Simulation summary

## CoCrSe₄ (P2/m)
r²SCAN+rVV10 results
exfoliation energy (E_exf): 27.6 meV/Å²
exfoliation energy per atom: 96 meV atom⁻¹
E_exf (unrelaxed layer): 36.1 meV/Å²
N(EF) of the monolayer: 0.53 per eV per atom
work function of the layer: 5.80 eV

## Ca4BiO(PO4)3 (P21/m), neutral P vacancy, site 2e at 0.03 0.25 0.9, P-rich
r2SCAN results
defect formation enthalpy ΔHf: 12.62 eV